When neutral O in an interstitial position (O_i) in tetragonal Bi4AgPd3Sr2 (space group P-4m2, tetragonal) (30-atom supercell) is calculated with r2SCAN, the largest displacement of a host atom is 0.448 Å.

We ran r2SCAN on neutral Li in an interstitial position (Li_i) in trigonal IrRbPoO6 (space group P312, trigonal) (27-atom supercell) and found that its largest displacement of a host atom is 0.159 Å.